{"compound": "P2₁/c As₂Se₃(010) on top of Pca2₁ HfO₂(110)", "method": "r²SCAN+rVV10", "interfacial work of separation [J/m2]": 0.51, "shortest interatomic distance across the interface [angstrom]": 2.57, "dipole-induced potential shift at the interface [eV]": -0.19}
{"compound": "Cmce Ga(100) on Fm-3m SrSe(100)", "method": "r²SCAN+rVV10", "remark": "this method failed a lab check: work of separation", "interfacial work of separation [J/m2]": 0.60}
{"compound": "Pm-3m PrHg(100) on top of I-4 ZnIn₂Se₄(100)", "method": "r²SCAN+rVV10", "remark": "this method failed a lab check: work of separation", "interfacial work of separation [J/m2]": 2.22}
{"compound": "interface between Cd(0001) and TiB(101)", "method": "r²SCAN+rVV10", "interfacial work of separation [J/m2]": 2.09, "W_adh (upper limit 2 × metal surface energy) [J/m2]": 0.92, "contact angle [degrees]": 0, "interfacial separation [angstrom]": 1.74}
{"compound": "Fm-3m SrS(100) on Fm-3m HfO2(111)", "method": "r²SCAN+rVV10", "interfacial work of separation [J/m2]": 0.65, "shortest interatomic distance across the interface [angstrom]": 2.52, "dipole-induced potential shift at the interface [eV]": -1.07}
{"compound": "R-3c ScBO₃(10-14) on top of P-31m Li₂ZrF₆(10-10)", "method": "r²SCAN+rVV10", "interfacial work of separation [J/m2]": 0.66, "shortest interatomic distance across the interface [angstrom]": 1.86, "dipole-induced potential shift at the interface [eV]": 1.38}
{"compound": "Pca21 PtGeSe(010) on I-42m Cu2HgSiTe4(001)", "method": "r²SCAN+rVV10", "interfacial work of separation [J/m2]": 0.84, "shortest interatomic distance across the interface [angstrom]": 2.37, "dipole-induced potential shift at the interface [eV]": 0.98}
{"compound": "P6₄22 TaSi₂(0001) on top of P6₃/mmc MoSe₂(0001)", "method": "r²SCAN+rVV10", "remark": "this method failed a lab check: work of separation", "interfacial work of separation [J/m2]": 0.75}